Computed values

[rev-vdW-DF2//r²SCAN+rVV10] α-cristobalite SiO2(101) with 4.9 single silanols per nm², reaction O-Fe(C5H5)* + H2O → O-Fe(OH)* + CpH (co-reactant's ligand exchange; following O-H* + FeCp2 → O-Fe(C5H5)* + CpH; the grafted Fe is bonded to one O and one OH of the surface), 1.63 nm² cell (remark: r2SCAN+rVV10 missed its lab check on barriers): activation barrier (from an intermediate) = 0.73 eV, transition-state energy (relative to the separated reactants) = -0.13 eV, reverse barrier (from an intermediate) = 0.98 eV, overall barrier (largest rise from any state to a later one, desorption included) = 1.59 eV